Simulation summary

formula & symmetry & functional & bulk elastic modulus [GPa] \\
\hline
Ti2Ru2PtTe & I4/mmm & r²SCAN & 47 \\
LiCuAl & Imma, #74 & r²SCAN & 72 \\